First-principles data

DFT (LDA) run on h-BN-like Al0.67Sc0.33N with 25% Ga substitution on the cation sublattice, layers constrained to be planar, relaxed lattice parameters and positions (zero stress), one Al20Sc16Ga12N48 SQS, no configurational averaging finished: lattice parameter a = 3.415 Å, c lattice parameter = 4.323 Å
DFT (LDA) run on graphitic-like hexagonal AlN (planarity enforced) with all-Y cation columns along c making up 8.33% of the cation sites, Al44Y4N48 supercell, cell shape and volume relaxed to zero stress (remark: not checked against measurements) finished: lattice parameter a = 3.315 Å, c lattice parameter = 4.273 Å
r2SCAN+rVV10 run on B3-type Al0.67Sc0.33N with In at 8.33% cation-site occupancy, relaxed lattice parameters and positions (zero stress), one Al28Sc16In4N48 SQS, no configurational averaging (remark: not checked against measurements) finished: lattice parameter a = 4.580 Å
DFT (LDA) run on polar orthorhombic (Pca21) HfO2 with Al on 12.5% of the cation sites and compensating vacancies on 3.12% of the O sites, stress-free, one quasi-random Hf28Al4O62 cell (remark: not checked against measurements; a more distorted form of the stress-free polar phase is lower) finished: lattice parameter a = 5.182 Å, b lattice parameter = 4.937 Å, c lattice parameter = 4.980 Å
DFT (r2SCAN) run on layered hexagonal AlN alloyed with Mg and Si (4.17% and 4.17% of the cation sublattice, respectively), flat layers imposed, relaxed lattice parameters and positions (zero stress), one Al44Mg2Si2N48 SQS, no configurational averaging (remark: not checked against measurements) finished: lattice parameter a = 3.295 Å, c lattice parameter = 4.141 Å
DFT (LDA) run on perovskite SrTiO3 with 4 Ca for Sr in 8 formula units, one quasi-random cell, (110) film at 0% biaxial strain, space group Pm, pseudocubic axes a ≤ b (remark: not checked against measurements; for one orientation of the dopants) finished: lattice parameter a = 3.800 Å, b-axis lattice constant = 3.849 Å, unit cell parameter c = 3.823 Å, volume per formula unit = 55.91 Å³
DFT (r2SCAN) run on Hf0.5Zr0.5O2, polar orthorhombic phase (Pca21), (111) film, εxx = εyy = +1%, single SQS cell (Hf16Zr16O64) (remark: not checked against measurements) finished: lattice parameter a = 5.290 Å, b lattice parameter = 5.072 Å, c lattice parameter = 5.094 Å
r2SCAN+rVV10 run on wurtzite AlN with Mg on 8.33% of the cation sites and Ti on 8.33% of the cation sites, (0001) film at +1% biaxial strain, one quasi-random Al40Mg4Ti4N48 cell (remark: not checked against measurements) finished: lattice parameter a = 3.178 Å, c lattice parameter = 4.941 Å